When Hf2CN [P4/mmm, #123] is calculated with DFT-PBEsol, the ΔH_f is -1.57 eV atom⁻¹.

We ran DFT (LDA) on Zr2NbGe6 [C222, #21] and found that its ΔH_f is -0.56 eV atom⁻¹.

When HfZrNb4N6 [C2/m, #12] is calculated with PET-OMat-S (machine-learned potential), the ΔH_f is -1.26 eV atom⁻¹.

We ran DFT-PBEsol on V3Ga2N [P4132, #213] and found that its ΔH_f is -0.71 eV atom⁻¹.

We ran SevenNet-l3i5 (machine-learned potential) on SnGe [P63mc] and found that its ΔH_f is 0.01 eV atom⁻¹.

We ran TPSS on TiZr2N3 [P-3m1, #164] and found that its ΔH_f is -1.80 eV atom⁻¹.

When CdHgSSe [P3m1, #156] is calculated with vdW-DF-cx, the ΔH_f is -0.49 eV atom⁻¹.

We ran rev-vdW-DF2 on B2 ScCd [Pm-3m, #221] and found that its ΔH_f is -0.31 eV atom⁻¹.

We ran PET-MAD-S 1.6 (machine-learned potential) on ordered Zr0.5Ti0.5Si [Cmmm, #65] and found that its ΔH_f is -0.51 eV atom⁻¹.

We ran DFT-PBE on AgAsO3 [R3m, #160] (remark: doubtful: it relaxed to a cell whose proportions differ from the given one's by over 8%) and found that its ΔH_f is -0.40 eV atom⁻¹.

When TiNbGeSi3 [C2] is calculated with DFT-PBEsol, the ΔH_f is -0.60 eV atom⁻¹.

When ordered Cs0.6K0.4Cl [P4/mmm, #123] is calculated with DFT-PBE, the ΔH_f is -1.94 eV atom⁻¹.

When Hf3TiAl2C2 [P-6m2] is calculated with DFT-r2SCAN, the ΔH_f is -0.80 eV atom⁻¹.

We ran DFT-PBE on SiAs2O7 [P63/m, #176] and found that its ΔH_f is -1.53 eV atom⁻¹.

We ran DFT-r2SCAN on Nb3Co3SnGeSi2 [Pm] (remark: doubtful: it includes the strain energy of another functional's geometry) and found that its ΔH_f is -0.22 eV atom⁻¹.

When CSi9 [I-4m2, #119] is calculated with PET-OMAD-S (machine-learned potential), the ΔH_f is 0.14 eV atom⁻¹.

When ordered Hf0.5Zr0.5C [R-3m, #166] is calculated with MACE-MPA-0 (machine-learned potential), the ΔH_f is -0.95 eV atom⁻¹.

We ran DFT-PBEsol on HfTi2NbO8 [Cmmm, #65] and found that its ΔH_f is -3.13 eV atom⁻¹.

We ran PBEsol+D3(BJ) on SrSi6N8 [Imm2, #44] and found that its ΔH_f is -1.47 eV atom⁻¹.

We ran DFT (LDA) on CoCdCr4O8 [F-43m] (remark: not the ground state; doubtful: it includes the strain energy of another functional's geometry) and found that its ΔH_f is -1.76 eV atom⁻¹.

We ran DFT (LDA) on ScInGaN3 [Imm2, #44] (remark: doubtful: it includes the strain energy of another functional's geometry) and found that its ΔH_f is -0.91 eV atom⁻¹.

We ran MS2 on MgGeAs2 [Pna21, #33] (remark: doubtful: it includes the strain energy of another functional's geometry) and found that its ΔH_f is -0.31 eV atom⁻¹.

We ran PBE+rVV10L on BiGe2SbTe5 [P3m1, #156] (remark: doubtful: it includes the strain energy of another functional's geometry) and found that its ΔH_f is -0.13 eV atom⁻¹.

We ran DFT-PBE on Sr2MoVO6 [P4/mmm, #123] (remark: doubtful: it includes the strain energy of another functional's geometry) and found that its ΔH_f is -2.54 eV atom⁻¹.

When Cd3Se2Te [P3m1, #156] is calculated with PET-MAD-S 1.6 (machine-learned potential), the ΔH_f is -0.69 eV atom⁻¹.

When IrPdGe2 [Pmc21, #26] is calculated with DFT-PBEsol, the ΔH_f is -0.46 eV atom⁻¹.

We ran DFT-PBEsol on HfSnGe2O8 [I-4, #82] and found that its ΔH_f is -2.21 eV atom⁻¹.

Experiment gives GaAgTe2 (I-42d) a formation enthalpy of -140.2 kJ/mol. When GaAgTe2 [P-421m, #113] is calculated with DFT (LDA), the ΔH_f is -0.03 eV atom⁻¹.

We ran DFT-PBE on CrGa4 [Im-3m] and found that its ΔH_f is -0.16 eV atom⁻¹.

When W3MoO12 [P4/mmm] is calculated with MS2 (remark: doubtful: it includes the strain energy of another functional's geometry), the ΔH_f is -2.09 eV atom⁻¹.

When Al2NP [P3m1, #156] is calculated with r²SCAN+D3(BJ) (remark: doubtful: it includes the strain energy of another functional's geometry), the ΔH_f is -0.82 eV atom⁻¹.

When Hf2Ta3V2C7 [R3m, #160] is calculated with DFT-PBE (remark: doubtful: it includes the strain energy of another functional's geometry), the ΔH_f is -0.71 eV atom⁻¹.